Simulation summary

crystal, space group, system, method, remark, result
glassy InGaZnO4, -, "Ga atom (bonded to 4 O; 3.72 Å from the defect) at interstitial H (charge -1; as H on metal; nearest metals Zn at 1.6 Å, Zn at 1.8 Å, In at 2.7 Å, In at 2.7 Å and Zn at 3.2 Å)", r2SCAN, "not checked against measurements; a learned potential made the glass; usually not the lowest form at this charge; includes a lasting rearrangement of the glass; without the cell's charged background, about 0.2 eV higher per unit of positive charge; with the core hole its sign may differ", initial-state Ga 1s binding-energy shift (relative to its element's mean in the defect-free film) -0.29 eV; initial-state Ga 1s binding-energy shift (relative to the same atom without the defect) -0.10 eV
gas-phase dissociation AlF3(NHMe2)⁺ (in loosely held pieces) → AlF2(NHMe2)⁺ + F, -, -, ωB97M-V//ωB97X-D3(BJ), not checked against measurements, dissociation energy at 0 K 3.42 eV
single Sn atom on freestanding 1H-WSe2 monolayer with an Se divacancy formed by removing the top and bottom Se atoms of one column, -, -, HSE06+rVV10 on r2SCAN+rVV10 geometries, the same calculation in r2SCAN+rVV10 missed its lab check, "binding energy (at its deepest site, against the free atom, positive if bound) 3.16 eV; energy relative to the free atom (at the transition state for passing through) -0.36 eV; energy relative to an adatom on the pristine sheet (at its deepest site) -2.17 eV; energy relative to an adatom on the pristine sheet (at the transition state for passing through) 0.62 eV"
beta-Si3N4, P63/m, "C on Si's site next to interstitial O, charge -1, spin 1/2, about C1 symmetry, nucleus: N with 2 Si at 1.71 Å, with the most spin", PBEsol on HSE06 geometries, this charge is never the stable one, isotropic ¹⁴N hyperfine coupling a 18.0 MHz; axial ¹⁴N hyperfine coupling b (A∥ = a + 2b) 30.3 MHz; quadrupole coupling eQVzz/h of ¹⁴N 4.27 MHz; net spin on the atom (in its Voronoi cell) 0.643 electrons